Computed values

| crystal | system | theory | remark | ε(+1/0) above the valence band of orthorhombic-phase HfO$_2$ [eV] |
|---|---|---|---|---|
| interstitial H near the interface of orthorhombic HfO2(100) on amorphous SiO2 | 1.9 Å into the amorphous SiO2 from interface 1, bonded to 1 O at charge +1, bonded to 1 Si at charge -1 | DFT (r2SCAN) | one site in one model; a metastable level in HSE06; the H stays a proton, with its electrons on the stack's own atoms; the same calculation in HSE06 missed its lab check | 4.89 |